{"compound": "Ba2InO3Cl", "space_group": "#129", "method": "LC-ωPBE", "calculated band gap [eV]": 8.6}
{"compound": "HfZr4VN6", "space_group": "#156", "method": "r²SCAN", "remark": "not the ground state; doubtful", "density of states within about 0.4 eV of the Fermi level [states/eV per atom]": 0.444}
{"compound": "Ga3AlP3Sb", "space_group": "#38", "system": "lattice fixed to that of Ga3AlAs3Sb", "method": "r²SCAN", "mean distance to the nearest neighbour [Å]": 2.462, "mean distance from the P site to its 4 nearest neighbours [Å]": 2.472}
{"compound": "In2Al2PSb3", "space_group": "#156", "method": "rev-vdW-DF2", "volume [Å³ per atom]": 30}
{"compound": "WNi2", "space_group": "Immm", "system": "+2% biaxial strain in the (001) plane, other dimensions held", "method": "WC", "density of states within about 0.2 eV of the Fermi level [states/eV per atom]": 0.633, "mean Fermi velocity [10⁵ m/s]": 4.068}
{"compound": "InGaS3", "space_group": "#11", "method": "rVV10", "volume [Å³ per atom]": 24}
{"compound": "PbTl2Se2O8", "space_group": "#166", "method": "SevenNet-l3i5 (machine-learned potential)", "lowest optical phonon at the zone centre (negative if imaginary) [cm⁻¹]": -40.71}
{"compound": "RbBaAs", "space_group": "#216", "method": "LDA", "calculated band gap [eV]": 0.7}
{"compound": "Ti2WMoS2Se6", "space_group": "#25", "method": "rVV10", "density of states within about 0.4 eV of the Fermi level [states/eV per atom]": 0.582, "shear modulus (Hill average) [GPa]": 22.13, "Young's modulus (Hill average) [GPa]": 57.40, "highest zone-centre vibration of the computed cell [cm⁻¹]": 362.0, "energy of mixing from W3MoS2Se6 and Ti3MoS2Se6 in the Pmm2 structure [meV/atom]": 33.58, "Poisson's ratio (Hill average)": 0.297}
{"compound": "BaGa2Ge2", "space_group": "#139", "method": "r²SCAN", "volume [Å³ per atom]": 24}
{"compound": "barium zincate", "space_group": "#166", "system": "1 GPa", "method": "revPBE0", "calculated smallest direct gap [eV]": 5.478}
{"compound": "In2SMoO8", "space_group": "#65", "method": "MACE-MPA-0 (machine-learned potential)", "bulk modulus [GPa]": 171}
{"compound": "CsRb2MnO4", "space_group": "I-4", "method": "HSE", "remark": "without LO-TO splitting", "top optical phonon [cm⁻¹]": 818}
{"compound": "NiPd3Co4", "space_group": "#21", "method": "optPBE-vdW", "density of states within about 0.2 eV of the Fermi level [states/eV per atom]": 1.193, "spin polarisation near the Fermi level [%]": -74.21, "largest spin moment on one atom [μB]": 1.872}
{"compound": "HfTaVC2", "space_group": "C2", "method": "HSE", "density of states within about 0.4 eV of the Fermi level [states/eV per atom]": 0.269, "highest zone-centre vibration of the computed cell [cm⁻¹]": 854.1, "energy of mixing from HfV2C2 and HfTa2C2 in the Immm structure [meV/atom]": 48.94}
{"compound": "ThTeF2", "space_group": "Pmmn", "system": "-1.6% uniaxial strain along [001]", "method": "Hartree-Fock", "remark": "without LO-TO splitting", "top optical phonon [cm⁻¹]": 390}